At the PET-MAD-S 1.6 (machine-learned potential) level, Rb12IClBr10 (C2/m) shows a speed of sound (shear waves, polycrystal) of 1.723 km/s and a θ_D from the mean sound velocity of 172.2 K. At the PET-OMat-S+D3(BJ) (machine-learned potential) level, the aluminum gallium arsenide Al2GaAs3 (Cc) shows a speed of sound (shear waves, polycrystal) of 3.066 km/s and a θ_D from the mean sound velocity of 357.9 K. According to SevenNet-l3i5 (machine-learned potential), the scandium indium gallium oxide Sc2InGaO6 (R3) has a speed of sound (shear waves, polycrystal) of 3.638 km/s and a θ_D from the mean sound velocity of 533.3 K. At the SevenNet-l3i5 (machine-learned potential) level, La9Pd4Pt2 intermetallic (P1) shows a speed of sound (shear waves, polycrystal) of 0.788 km/s and a θ_D from the mean sound velocity of 87.67 K. At the revPBE level, the lithium aluminum gallium oxide Li3AlGa2O6 (C2/m) shows a speed of sound (shear waves, polycrystal) of 4.136 km/s and a θ_D from the mean sound velocity of 654.8 K. At the DFT (PBE) level, sodium metaantimonite (C2/c) shows a speed of sound (shear waves, polycrystal) of 1.968 km/s and a θ_D from the mean sound velocity of 257.3 K. At the PET-MAD-S 1.6 (machine-learned potential) level, the potassium magnesium cadmium fluoride K3Mg2CdF9 (P-3m1) shows a speed of sound (shear waves, polycrystal) of 3.238 km/s and a θ_D from the mean sound velocity of 447.6 K. According to PET-MAD-S 1.6+D3(BJ) (machine-learned potential), Mg7CdS4Te2Se2 (Pm) has a speed of sound (shear waves, polycrystal) of 2.310 km/s and a θ_D from the mean sound velocity of 261.0 K. According to DFT (PBEsol), the strontium cadmium fluoride SrCd3F8 (Pm-3m) has a speed of sound (shear waves, polycrystal) of 2.258 km/s and a θ_D from the mean sound velocity of 315.9 K. At the MACE-MPA-0 (machine-learned potential) level, TcNi3 (Pm-3m) shows a speed of sound (shear waves, polycrystal) of 2.719 km/s and a θ_D from the mean sound velocity of 397.5 K. At the PET-OMAD-S (machine-learned potential) level, ScAlGa intermetallic (Imma) shows a speed of sound (shear waves, polycrystal) of 3.618 km/s and a θ_D from the mean sound velocity of 461.5 K. According to SevenNet-l3i5 (machine-learned potential), the aluminum vanadium gallium oxide Al6VGaO12 (R3) has a speed of sound (shear waves, polycrystal) of 5.099 km/s and a θ_D from the mean sound velocity of 808.7 K.